Computed values

compound	symmetry	system	theory	volume [Å^3/atom]
GdV$_{x}$Cr$_{1-x}$O$_{3}$ (x = 0.5)	Pnma, orthorhombic	random alloy	r²SCAN+U	11.4